First-principles data

| compound | symmetry | case | method | remark | result |
|---|---|---|---|---|---|
| Sc4Li4Te7Se | No. 160 | - | PET-OMAD-S (machine-learned potential) | - | volume per atom 25.3 Å^3/atom |
| CdZnTe2 | No. 160 | -3% biaxial strain in (0001), no Poisson relaxation | DFT (PBEsol) | - | frequency of the lowest Γ-point optical mode (negative values denote imaginary frequencies) 28.34 cm^-1 |
| TiNiCuAl | P-3m1 | - | DFT (PBEsol) | without LO-TO splitting | top zone-centre optical mode 377 cm^-1 |
| Cu2HgSnSe2Te2 | P1 | P1 order with 50% unlike pairs | DFT (LDA) | doubtful: it includes the strain energy of another functional's geometry | E_f -0.04 eV atom⁻¹ |
| NbW3S7Se | P3m1 | - | DFT (r2SCAN) | - | calculated bandgap 0.00 eV |
| WMoCr2C2 | No. 6 | - | HSE03 | - | average DOS within approximately ±0.2 eV of the Fermi level 0.560 states/eV per atom |
| Al4Te3O3 | No. 8 | - | MACE-MPA-0 (machine-learned potential) | - | G_H 19.96 GPa; modulus of elasticity (Hill average) 52.77 GPa; Poisson's ratio (Voigt–Reuss–Hill average) 0.322; polycrystalline longitudinal sound velocity 4.332 km/s; polycrystalline shear wave velocity 2.220 km/s; Debye temperature from elastic wave velocities 263.9 K |
| HfO3 | No. 166 | - | DFT (r2SCAN) | - | crystallographic density D_x 5.576 g cm⁻³; average distance from each atom to its closest neighbor 2.044 Å; a-axis length 5.499 Å; unit cell dimension c 7.727 Å; average of the 6 shortest interatomic distances from the Hf site 2.044 Å |
| Rb3SbF6 | No. 146 | +1% isotropic strain within the (0001) plane | DFT (PBEsol) | - | calculated lowest direct bandgap 4.354 eV |
| Sc3InN2 | No. 194 | - | DFT (r2SCAN) | - | average DOS within approximately ±0.4 eV of the Fermi level 0.311 states/eV per atom |
| PdNi2In | P4/mmm | -1% biaxial strain in the (001) plane | DFT (r2SCAN) | - | magnetization M 0.21 μB/atom |
| Ni2InSn3 | Pn-3m | - | hybrid DFT (HSE06) | - | calculated bandgap 0.00 eV |
| Ca2CdSb2 | No. 36 | - | hybrid DFT (HSE06) | - | calculated bandgap 0.88 eV |
| CCl3F3Sn | No. 12 | - | DFT (LDA) | - | direction-averaged hole mass m_h (harmonic mean) 2.490 m_0 |
| Pb2SnTiO6 | No. 99 | - | SevenNet-l3i5 (machine-learned potential) | - | G_H 47.35 GPa; modulus of elasticity (Hill average) 122.3 GPa; energy relative to the Fm-3m phase -19.13 meV/atom; Poisson's ratio (Voigt–Reuss–Hill average) 0.291; polycrystalline longitudinal sound velocity 4.442 km/s; polycrystalline shear wave velocity 2.411 km/s |
| Pd2Cu2Ag3 | Cm | +1% biaxial strain in the (010) plane | DFT (LDA) | - | average DOS within approximately ±0.2 eV of the Fermi level 0.302 states/eV per atom |